DFT results

r2SCAN meta-GGA predicts that VRu3Ga2 in P4/mmm has a field gradient Vzz (V) of 2.05 ×10²¹ V/m², a field gradient's asymmetry (V) of 0.00, a quadrupole coupling size (V) of 2.58 MHz, a highest NQR line (V) of 0.553 MHz, a field gradient Vzz (Ga) of -0.84 ×10²¹ V/m² and a field gradient's asymmetry (Ga) of 0.00.
HSE06 hybrid DFT predicts that MnGaCr2Te6 in R3 has a calculated band gap of 0.0 eV.
r2SCAN+rVV10 predicts that C16H17BrN2O4 in P-1 has a calculated least direct gap of 2.57 eV.
r2SCAN meta-GGA predicts that MgPd2Ga2 in P4/mbm has a nearest neighbours (Pd–Ga) of 2.54 Å and a nearest neighbours (Mg–Ga) of 2.84 Å.
r2SCAN meta-GGA predicts that La3Ag4Zn4 in Immm has a colour CIELAB (L*) of 84, a colour CIELAB (a*) of 0.00, a colour CIELAB (b*) of 5 and a colour CIELAB (C*) of 5.
r2SCAN meta-GGA gives La4PdAgAu2 in R-3m a width of hyperbolic range of 0.00 eV and a mean interband ε2 from 800 to 2500 nm of 23.
r2SCAN meta-GGA predicts that Na3AcPu2S6 in C2/m has an electrons per atom (filled shells, S 3p) of 4.8 and a band centre from the valence band top (filled shells, S 3p) of -2.65 eV.
r2SCAN meta-GGA gives Li2CaIn in Fm-3m an interband ε2 (3 eV) of 12 and an interband ε2 (5 eV) of 4.1.